Computed values

r2SCAN with spin–orbit coupling run on Fr2RbScI6 (francium rubidium scandium iodide) (space group Fm-3m) finished: valence spin splitting = 0.00 meV, valence spin splitting coefficient α = 0.00 eV Å, conduction spin splitting = 0.00 meV, conduction spin splitting coefficient α = 0.00 eV Å
r2SCAN with spin–orbit coupling run on Ba2ThMg2Bi4 (space group C2/m) finished: valence spin splitting = 0.00 meV, valence spin splitting coefficient α = 0.00 eV Å, conduction spin splitting = 0.00 meV, conduction spin splitting coefficient α = 0.00 eV Å
r2SCAN with spin–orbit coupling run on BaAl2S4 (barium aluminum sulfide) (space group Cccm) finished: valence spin splitting = 0.00 meV, valence spin splitting coefficient α = 0.00 eV Å, conduction spin splitting = 0.00 meV, conduction spin splitting coefficient α = 0.00 eV Å
r2SCAN with spin–orbit coupling run on Na3O3SV (space group R3c) finished: valence spin splitting = 0.00 meV, conduction spin splitting = 0.00 meV
r2SCAN with spin–orbit coupling run on C4H7N2O3PZn (space group P212121) finished: valence spin splitting = 0.00 meV, conduction spin splitting = 0.00 meV
r2SCAN with spin–orbit coupling run on Na3Tl3CdCl8 (sodium thallium cadmium chloride) (space group R-3m) finished: valence spin splitting = 0.00 meV, valence spin splitting coefficient α = 0.00 eV Å, conduction spin splitting = 0.00 meV, conduction spin splitting coefficient α = 0.00 eV Å
r2SCAN with spin–orbit coupling run on Ca2ScSbO6 (space group P21/m) finished: valence spin splitting = 0.00 meV, valence spin splitting coefficient α = 0.00 eV Å, conduction spin splitting = 0.00 meV, conduction spin splitting coefficient α = 0.00 eV Å
r2SCAN with spin–orbit coupling run on CaF5Sb (space group C2/c) finished: valence spin splitting = 0.00 meV, valence spin splitting coefficient α = 0.00 eV Å, conduction spin splitting = 0.00 meV, conduction spin splitting coefficient α = 0.00 eV Å